Simulation summary

* TiN(100) with each replaced N exchanged for 2 O, 8.4 per nm², starting from the bare surface, recoil ejection of TiO from the surface, TiO with its shared ligands kicked outward normal to the surface, its Ti bonded to 3 surface O atoms and its O atoms making 1 bonds to surface Ti, Ti 0.61 Å under the uppermost atom, 0.71 nm², 0 K: r²SCAN (remark: not checked against measurements) energy required to fully detach neutral TiO without re-optimisation of either fragment 13.28 eV
* 2H-WSe2 (space group P63/mmc), N on Se's site next to P on Se's site, 2H polytype, at the measured lattice, charge 0, C1 symmetry: RPBE ⟨d(N–W)⟩ over 3 W neighbors of the defect N 2.009 angstrom, ⟨d(P–W)⟩ over 3 W neighbors of the defect P 2.428 angstrom
* parallel GaSe-type InS/ZrSe2 heterobilayer (InS on top) in AbC/AbbA stacking, stacking listed bottom to top, anions in uppercase, layers strained to a common in-plane lattice constant: DFT-LDA (remark: not checked against measurements) valence band edge referenced to the upper vacuum level -5.824 eV, vacuum-aligned CBM (top-side vacuum reference) -5.425 eV
* amorphous Ga2O3, O atom (bonded to 3 Ga; 2.63 Å from the defect) at interstitial H (charge -1; as H on metal; nearest metals Ga at 1.6 Å, Ga at 2.3 Å, Ga at 3.0 Å, Ga at 3.1 Å and Ga at 3.2 Å): r²SCAN (remark: such values missed their lab check; a learned potential made the glass; usually not the lowest form at this charge) ¹⁷O quadrupole coupling constant (C_Q) -3.41 MHz, quadrupole asymmetry parameter η 0.87
* niobium disilicide (space group P6_222, No. 180), Al in an interstitial position (Al_i): RPBE on r2SCAN geometries (remark: not checked against measurements; it pushes an atom of Si off its site) E_sol(Al) vs. bulk Al 3.32 eV
* Si0.5Ge0.5(100)-(2×1), with one H on each dimer atom, recoil ejection of Si from the surface, kick along the outward normal to the Si atom, which has 3 Si-Ge and 1 Si-Si bonds to the surface and lies 2.69 Å below the highest atom, 1.22 nm² cell at 0 K, one trajectory after a recoil of 11.6 eV: r2SCAN molecular dynamics m(Si) within the atomic spheres at t = 56.05 fs 0.01 μ_B, m(Si) within the atomic spheres at t = 68.57 fs 0.41 μ_B, m(Si) within the atomic spheres at t = 81.77 fs 0.44 μ_B, m(Si) within the atomic spheres at t = 99.37 fs 0.48 μ_B, m(Si) within the atomic spheres at t = 119.17 fs 0.51 μ_B, m(Si) within the atomic spheres at t = 145.57 fs 0.55 μ_B
* reaction Ti(cyclo[CCHCHCHCH])Cl3* → TiCl3* + cyclo[CCHCHCHCH]* on Si/Ti-terminated C54-TiSi2(131) (axes a < b < c): optB88-vdW//rev-vdW-DF2 (remark: the same calculation in rev-vdW-DF2 missed its lab check; an adsorbate's ring lies on the surface, and has nearly left its metal; close to its periodic image, so may depend on the cell's size; the saddle has no imaginary mode on a rigid slab; the barrier may be too low, as DFT didn't follow the whole path; the saddle is mainly another motion than the bond's breaking) barrier height from the adsorbed reactant to the transition state 1.11 eV
* ordered Hf0.5Zr0.5O2 (space group Pc, No. 7), N–Ta complex (N_O–Ta_Hf), polar orthorhombic phase, Hf and Zr in alternate (001) planes, charge -2, at a 4-fold site of O, C1 symmetry, atom: the defect's N, with 1 Ta, 2 Zr, 1 Hf and 4 O as neighbours: HSE06 at r2SCAN's lattice highest single-atom vibrational wavenumber with all other atoms frozen 701 cm-1
* sphalerite zinc telluride, zinc monovacancy (V_Zn), in the q = -2 charge state: GGA-PBEsol (remark: a lower structure may have been missed; this charge state may not be the stable one) d(vac–Te) for the 4 Te atoms closest to the vacancy 2.42 angstrom
* m-hafnium(IV) oxide, Nb–O complex (Nb_Hf–O_i), charge 0, spin 1/2, about C1 symmetry, nucleus: Hf with 7 O at 2.05 to 2.26 Å, 3.12 Å from the atom with the most spin: DD-PBE0 on HSE06 geometries (remark: this charge is never the stable one) Voronoi spin population of the atom -0.007 electrons
* aqueous cleavage of the Ge-Si bond of Ge(OH)2-Si on an edge of a ten-atom cage cut from silicon and capped with H, as on a (100) face, with Si elsewhere (a cluster model of SiGe) by HF2⁻, associative pathway, 3 additional explicit waters, etchant concentration 1 mol/L: ωB97M-V/SMD//B3LYP-D4 (remark: this method missed its lab check) product complex (PC) electronic energy relative to infinitely separated reactants -57.8 kJ/mol
* fluorinated anatase TiO2(001) with 4.7 terminal F per nm², after adsorption of 3.1 HF per nm², reaction HF(g) → HF(surface, split or whole), 1.28 nm² surface cell: rev-vdW-DF2//r2SCAN+rVV10 (remark: not checked against measurements; a rebuilt layer, which a real surface needn't reach) mean ΔE_rxn from zero up to this coverage -1.11 eV, incremental reaction energy, averaged from 1.6 per nm² up to this coverage -1.10 eV